Calculated properties

reaction of Rh(CH2CHCH2)(CO)2 with CH3CH2OH to form Rh(CH3CH2O)(CO)2 and CH3CHCH2 in the gas phase
functional: PW6B95-D3(BJ)//ωB97X-D3(BJ)
remark: the same calculation in ωB97M-V missed its lab check on transition metals' reaction enthalpies
reaction enthalpy at 298 K: 78.0 kJ/mol

gas-phase ligand exchange In(CH3)3 + Si(CH3)3(N(CH3)2) → In(N(CH3)2)(CH3)2 + Si(CH3)4
functional: ωB97M-V//ωB97X-D3(BJ)
remark: not checked against measurements
reaction enthalpy at 298 K: 13.5 kJ/mol
Gibbs energy of reaction at 100 °C and 1 bar: 26.4 kJ/mol
Gibbs energy of reaction at 200 °C and 1 bar: 29.3 kJ/mol
Gibbs energy of reaction at 300 °C and 1 bar: 32.0 kJ/mol
Gibbs energy of reaction at 400 °C and 1 bar: 34.7 kJ/mol

vapor-phase conversion of In(C2H5)2F and Zn(C2H5)2 into In(C2H5)3 and Zn(C2H5)F by exchange of ligands
functional: PW6B95-D3(BJ)//ωB97X-D3(BJ)
remark: not checked against measurements
reaction enthalpy at 298 K: 10.0 kJ/mol

gas-phase protonolysis Si(CH3)2(N(CH3)2)(NH2) + NH3 → Si(CH3)(N(CH3)2)(NH2)2 + CH4
functional: ωB97M-V//ωB97X-D3(BJ)
reaction enthalpy at 298 K: -69.3 kJ/mol
Gibbs energy of reaction at 100 °C and 1 bar: -63.9 kJ/mol
Gibbs energy of reaction at 200 °C and 1 bar: -62.5 kJ/mol
Gibbs energy of reaction at 300 °C and 1 bar: -61.0 kJ/mol
Gibbs energy of reaction at 400 °C and 1 bar: -59.6 kJ/mol

reaction of MoOCl3 with SiH2Cl2 to form MoO(SiHCl2)Cl2 and HCl in the gas phase
functional: r²SCAN-D4//ωB97X-D3(BJ)
remark: not checked against measurements
reaction enthalpy at 298 K: 68.2 kJ/mol

gas-phase reaction Mo(CO)5 + Si(NH2)4 → MoH(NHSi(NH2)3)(CO)5, second reactant: a molecular model of an amino group; surface modeled: silicon nitride
functional: r²SCAN-D4//ωB97X-D3(BJ)
remark: not checked against measurements; the pair has a much lower bound form, so the molecule may stay on the site instead; the path may end in a higher isomer of the product
reaction enthalpy at 298 K: 37.6 kJ/mol

the gas-phase ligand exchange MoF5 + SiCl4 → MoClF4 + SiCl3F
functional: PW6B95-D3(BJ)//ωB97X-D3(BJ)
remark: not checked against measurements
reaction enthalpy at 298 K: -57.4 kJ/mol

vapor-phase conversion of RuOF4 and Al(CH3)2Cl into RuOClF3 and Al(CH3)2F by exchange of ligands
functional: r²SCAN-D4//ωB97X-D3(BJ)
remark: not checked against measurements
reaction enthalpy at 298 K: -57.7 kJ/mol